Computed values

RuTcI4Cl2 [C2/m]
functional: r2SCAN+rVV10
heat of formation: -0.43 eV/atom

NaCaAs [P-62m], start: HSE06
functional: derived from G₀W₀@HSE06
E$_g$(G0W0) − E$_g$(HSE06): 0.44 eV

LuSF [#194]
functional: GGA-PBE
heat of formation: -2.88 eV/atom

Ba3CoO4 [C2/c]
functional: r2SCAN+U
remark: the magnetic order is undecided
maximum magnetic moment on an individual atom: 2.32 μ_B
saturation magnetic polarisation J$_s$: 0.23 T
ferromagnetic stabilization energy relative to the lowest competing magnetic order: 0.5 meV per magnetic atom